First-principles data

With LDA, we obtain for rhombohedral ordered Mg0.2Cd0.8Te in R3m (uniaxial [1-100] strain of +2.25%) a calculated E_gap of 0.79 eV.
With vdW-DF3-opt2, we obtain for tetragonal Sc3RuAg2 in P4/mmm (uniaxial [001] strain of -1%) an electronic density of states near the Fermi level (within about 0.2 eV) of 0.666 states/eV per atom, an E_strain of 0.400 meV per atom and a σ (uniaxial, tension positive) of -0.853 GPa.